DFT results

According to DFT-LDA, an ordered Cd0.8Zn0.2Te(100) slab (space group Imm2) (9.2 Å slab) has an ionization energy of 5.43 eV.
According to optB86b-vdW, a (11-20) surface slab of As3GaIn2 (around 11 Å thick, {110} surface in the parent cubic setting, substitutional Sb on the outermost As sites) has an ionization energy of 4.82 eV.
According to r2SCAN+D3(BJ), an AlGa3N2P2(010) slab (space group Cm) (5.3 Å slab) has an ionization energy of 5.55 eV.
At the DFT (PBE) level, a CsFLaN(11-20) slab (space group R3m) (5.8 Å slab) shows an ionization energy of 1.90 eV.
At the DFT (PBEsol) level, a (001)-oriented surface of Na2S (sodium sulfide) (space group Pnma) (4.2 Å slab) shows an ionization energy of 3.08 eV.
According to DFT (PBEsol), a NbO5Ta(100) slab (space group Pmn2_1) (5.8 Å slab) has an ionization energy of 6.03 eV.
According to DFT (PBE), a C2Cs2Pd(11-20) slab (space group P-3m1) (8.6 Å slab) has an ionization energy of 2.42 eV.
At the PBE0@PBE level, an Al2As3GaIn3P3(010) slab (space group Cm) (6.1 Å slab) shows an ionization energy of 5.93 eV.
At the DFT (PBEsol) level, a (10-10) surface slab of GaP (gallium phosphide) (approximately 10 Å thick) shows an ionization energy of 5.23 eV.
According to rev-vdW-DF2, a sheet of SnGeSeTe (space group Pm) (1 layer) (remark: doubtful) has an ionization energy of 4.88 eV.
At the PBE+D3(BJ) level, a (100)-oriented surface of LaAgOS (lanthanum silver oxysulfide) (space group P4/nmm) (4.1 Å slab) shows an ionization energy of 4.78 eV.
At the DFT (PBEsol) level, a thortveitite-type indium germanate(110) slab (space group C2/m) (5.3 Å slab) shows an ionization energy of 7.21 eV.
At the DFT (PBE) level, a (10-10)-oriented surface of GaN (gallium nitride) (5.6 Å slab) shows an ionization energy of 5.69 eV. When GaN (P63mc) is measured, the ionisation energy is 7.5 eV (p-type; sum of electron affinity and band gap).
According to PBE+D4, the (110) surface of zinc-blende InP (space group F-43m) (18.7 Å film) has an ionization energy of 5.29 eV. In the lab, it shows an ionisation energy of 5.69 eV (zincblende, (110) face, 300 K, photoemission).
At the hybrid DFT (HSE06) level, a sheet of VBr3 (remark: doubtful: the cells may be in different spin or electronic states, so their differences needn't come from the stated change) shows an ionization energy of 7.55 eV.
According to DFT-LDA, a 2D form of ordered W0.5Mo0.5S2 (space group C2/m) (1-layer-thick film) has an ionization energy of 6.05 eV.
At the DFT (PBEsol) level, the (110) surface of rock-salt BaTe (space group Fm-3m) (9.8 Å film) shows an ionization energy of 4.05 eV. Experiment gives BaTe (cubic, Fm-3m) an ionisation energy of 4.8 eV (298 K, photoelectric threshold).
At the vdW-DF-cx level, a 2D form of PdPtS2Se2 (space group P-1) (layer count 2) shows an ionization energy of 5.33 eV.
According to PBE+D4, a (101)-oriented surface of Bi2O2Te (bismuth oxytelluride) (space group I4/mmm) (7.7 Å slab) has an ionization energy of 4.23 eV.
At the PBE+D3(BJ) level, an As2BeGe(11-20) slab (space group R3m) (7.6 Å slab) shows an ionization energy of 4.94 eV.
At the DFT (r2SCAN) level, a sheet of Sb3GaSe4Te2 (remark: doubtful) shows an ionization energy of 5.05 eV.
According to PBE+D4, the (110) surface of rock-salt BaSe (space group Fm-3m) (18.9 Å film) has an ionization energy of 3.90 eV. Experiment gives BaSe (cubic, Fm-3m) an ionisation energy of 4.7 eV (298 K, photoelectric threshold).
According to DFT (PBEsol), the (11-20) surface of Ga3Al2NP4 (space group R3m) (3.7 Å film) has an ionization energy of 5.91 eV.
According to hybrid DFT (HSE06), the (001) surface of BiSb (space group P2/m) (6.4 Å film) (remark: doubtful: the k-points may have missed a band edge, or a crossing of bands) has an ionization energy of 3.99 eV.
At the BLYP level, a (11-20)-oriented surface of greenockite (cadmium sulfide) (8.3 Å slab) shows an ionization energy of 5.88 eV. Experiment gives CdS (P63mc) an ionisation energy of 7.21 eV.
At the DFT (PBEsol) level, a 2D form of MoSSe (space group P-3m1) (layer count 3) (remark: doubtful) shows an ionization energy of 5.35 eV.
At the DFT-LDA level, a 2D form of PbBr2 (lead bromide) (space group Cmce) (1-layer-thick film) shows an ionization energy of 7.18 eV.
At the HSE06@PBE level, a CCl2N2Sr2(010) slab (space group C2/m) (4.2 Å slab) shows an ionization energy of 6.02 eV.
According to hybrid DFT (HSE06), a 2D form of BiI6Sb (space group R3) (layer count 2) has an ionization energy of 6.64 eV.
According to DFT (r2SCAN), a γ-copper(I) bromide(110) slab (space group F-43m) (10.1 Å slab) has an ionization energy of 5.20 eV.
According to PBE+D3(BJ), a 2D form of ordered Sb2Se1.5Te1.5 (space group Cm) (1-layer-thick film) (remark: doubtful) has an ionization energy of 5.42 eV.
According to vdW-DF-cx, a 2D form of 3R-indium monoselenide (layer count 3) has an ionization energy of 5.49 eV.